First-principles data

LDA gives Ti₂CoCu [P4/mmm, tetragonal] (+1% biaxial strain in the (100) plane, other dimensions held) (remark: doubtful) a net magnetization of 0.00 Bohr magnetons per atom.
GGA-PBE gives CuCdSn₂O₄ [Amm2, orthorhombic] (remark: doubtful) a net magnetization of 0.12 Bohr magnetons per atom.
GGA-PBE predicts that PbFe₂SnO₆ [R3, rhombohedral] (+2.25% shear strain between [1-100] and [11-20]) has a net magnetization of 0.00 Bohr magnetons per atom.
GGA-PBEsol gives HFeO2 [Cmcm] (started as Cmcm) a net magnetization of 0.93 Bohr magnetons per atom.
LDA gives CuAlCr₄S₈ [F-43m, cubic] (+1% biaxial strain in the (111) plane) a net magnetization of 0.85 Bohr magnetons per atom.
r²SCAN gives Cd₂MnFeF₁₀ [P2₁/c, monoclinic] a net magnetization of 0.00 Bohr magnetons per atom.
GGA-PBE predicts that NbNiGe [Pnma, orthorhombic] has a net magnetization of 0.00 Bohr magnetons per atom.
GGA-PBE gives a two-dimensional (2D) nanosheet of CrTe₂ a net magnetization of 0.80 Bohr magnetons per atom.